First-principles data

Compound	Space group	Method	Remark	Energy of mixing from Ti3AlC and La3AlC in the Pm-3m structure [meV/atom]
Al1 C1 La1 Ti2	P4/mmm, tetragonal	PET-MAD-S 1.6 (machine-learned potential)	doubtful: the cell and its end members may not have kept one structure	355.8